crystal	space group	system	theory	result
intermetallic Ca<sub>4</sub>Au<sub>3</sub>Bi	R-3m	-	DFT-LDA	density of states within about 0.4 eV of the Fermi energy 0.481 states/eV per atom
CoAgCu5	P1	Fe substituting for Cu (next to 1 Ag, 1 Co and 10 Cu), 1 in 20	r²SCAN	density of states within about 0.4 eV of the Fermi energy 0.400 states/eV per atom; spin polarisation near the Fermi level -12.06 %; net spin magnetic moment per cell 3.127 μ_B; maximum local spin moment 3.116 μ_B
intermetallic Sc<sub>2</sub>Co<sub>7</sub>NiAl<sub>2</sub>	P2<sub>1</sub>	middle one of the dopant pairs	optPBE-vdW	density of states within about 0.4 eV of the Fermi energy 1.194 states/eV per atom; spin polarisation near the Fermi level -41.20 %; net spin magnetic moment per cell 12.12 μ_B; maximum local spin moment 1.046 μ_B
V4Mo3	R-3m	neutral V vacancy (site 1 of 2), 28-atom cell	r²SCAN+D3(BJ)	density of states within about 0.4 eV of the Fermi energy 0.904 states/eV per atom